Computed values

Task: estimate the GGA-PBEsol result for AlNiP (F-43m, no. 216).
Answer: lowest zone-center optical phonon frequency (negative if imaginary) 262.1 1/cm